Computed values

a-InGaO (In:Ga = 2:1), In atom (bonded to 5 O; 3.82 Å from the defect) at interstitial H (charge +1; as a hydroxyl; nearest metals Ga at 2.4 Å, In at 2.6 Å, Ga at 2.9 Å, In at 2.9 Å and In at 3.1 Å) by r²SCAN (remark: not checked against measurements; a learned potential made the glass; without the cell's charged background, about 0.2 eV higher per unit of positive charge; with the core hole its sign may differ) => initial-state In 1s binding-energy shift (relative to its element's mean in the defect-free film) 0.19 eV, initial-state In 1s binding-energy shift (relative to the same atom without the defect) 0.03 eV